First-principles data

Task: estimate the r2SCAN result for hexagonal Al3 Rh1 Y10 (P6₃/mmc, no. 194).
Answer: minimum yttrium–rhodium bond distance d_min 2.79 Å and minimum yttrium–aluminum bond distance d_min 3.05 Å

Task: estimate the r2SCAN result for WFe2B (Cmcm).
Answer: minimum iron–boron bond distance d_min 2.12 Å and minimum tungsten–boron bond distance d_min 2.35 Å

Task: estimate the r2SCAN result for monoclinic Ag2 La5 (C2/c, no. 15).
Answer: minimum lanthanum–silver bond distance d_min 3.03 Å

Q: What does r2SCAN+rVV10 give for rhombohedral I6 K1 Na2 Sm1 (R3, no. 146)?
A: The minimum samarium–iodine bond distance d_min is 3.09 Å, the minimum sodium–iodine bond distance d_min is 3.13 Å and the minimum potassium–iodine bond distance d_min is 3.38 Å.

Q: What does r2SCAN+rVV10 give for tetragonal As5 Ba8 H1 (I4̄, no. 82)?
A: The minimum barium–arsenic bond distance d_min is 3.21 Å and the minimum barium–hydrogen bond distance d_min is 3.29 Å.

Task: estimate the r2SCAN result for monoclinic Ga1 Sn2 Y8 (C2/m, no. 12).
Answer: minimum yttrium–gallium bond distance d_min 2.98 Å and minimum yttrium–tin bond distance d_min 3.13 Å

Task: estimate the r2SCAN result for monoclinic Al2 Au4 Cu3 (C2/m, no. 12).
Answer: minimum gold–aluminum bond distance d_min 2.58 Å, minimum copper–gold bond distance d_min 2.67 Å and minimum copper–aluminum bond distance d_min 2.69 Å

Q: What does r2SCAN give for rhombohedral C2 Mo2 V1 (R3̄m, no. 166)?
A: The minimum molybdenum–carbon bond distance d_min is 2.09 Å and the minimum vanadium–carbon bond distance d_min is 2.10 Å.

Task: estimate the r2SCAN result for hexagonal Ba1 Mg1 Sn1 (P6₃/mmc, no. 194).
Answer: minimum magnesium–tin bond distance d_min 2.89 Å and minimum barium–magnesium bond distance d_min 3.77 Å

Q: What does r2SCAN give for Ti3MnN (Cmcm)?
A: The minimum titanium–nitrogen bond distance d_min is 2.06 Å and the minimum titanium–manganese bond distance d_min is 2.68 Å.

Task: estimate the r2SCAN result for triclinic Ag3 Cl2 F6 Pu1 (P1̄, no. 2).
Answer: minimum plutonium–fluorine bond distance d_min 2.14 Å, minimum silver–fluorine bond distance d_min 2.34 Å and minimum silver–chlorine bond distance d_min 2.47 Å

Q: What does r2SCAN give for monoclinic Li2 Np1 S6 Zr2 (C2/m, no. 12)?
A: The minimum lithium–sulfur bond distance d_min is 2.58 Å, the minimum zirconium–sulfur bond distance d_min is 2.59 Å and the minimum neptunium–sulfur bond distance d_min is 2.75 Å.